Computed values

When the Cu(111)/double-layer graphene coincidence interface containing Ti (most stable site, solute coverage 1 atom/0.66 nm², coincidence of 12:13 surface cells, twist angle 16.1°, in-plane strain in graphene of -1.5% and -1.5%) is calculated with r2SCAN+rVV10 (remark: an idealized interface, with no sites tried inside the graphene), the shortest Ti-C distance from the solute is 2.54 Å, the shortest Ti-Cu distance from the solute is 2.66 Å, the Bader charge of solute Ti is 1.33 e, the Hirshfeld magnetic moment of the titanium solute is 0.93 μB and the Voronoi atomic volume of segregated Ti is 14.1 Å³.